First-principles data

Q: What does one-shot HSE06 on r2SCAN+rVV10 orbitals and geometries give for an unsupported (001) nanosheet comprising 6 cationic layers of antipolar Pbca-ZrO2 (indexed on a 10.1 × 5.3 × 5.1 Å cell, bare, doped with 2 Al for Zr and 1 O vacancy per 53 Å² cell, dopants in the second cation layer) (remark: the same calculation in r2SCAN+rVV10 missed its lab check; includes a lasting rearrangement of the host; the doped film is only metastable with the dopants in the middle; includes a rearrangement of a face with the dopants in the middle)?
A: The dopant site energy relative to the mid-film position (negative = more stable) is -0.812 eV per Al.